r²SCAN+rVV10 predicts that Y6PtTe2 (P-62m) has a DOS at E_F of 0.80 per eV per atom.
r2SCAN gives WMn2B4 (Immm) a DOS at E_F of 0.30 per eV per atom.
r2SCAN predicts that WCr3 (Fm-3m) has a DOS at E_F of 0.20 per eV per atom.
r2SCAN predicts that YTiFe4 (F-43m) has a DOS at E_F of 0.36 per eV per atom.